Simulation summary

| crystal | symmetry | functional | bulk modulus [GPa] |
|---|---|---|---|
| hexagonal HgScAu2Si2 | No. 187 | DFT-PBEsol | 109 |
| trigonal LaRhBiO6 | No. 149 | DFT-PBEsol | 130 |
| monoclinic BiSbGeO5 | No. 8 | DFT-PBEsol | 62 |
| trigonal AlB2P2Sb | No. 156 | PET-OMat-S (machine-learned potential) | 100 |
| rhombohedral CdSnAsSb | No. 160 | DFT-PBEsol | 45 |
| monoclinic Mg3CdO4 | No. 12 | DFT-PBEsol | 151 |
| triclinic AuBiW2O8 | No. 2 | DFT-HSE06 | 99 |
| orthorhombic Ag7AuSn2Sb2 | No. 42 | PET-MAD-S 1.6 (machine-learned potential) | 75 |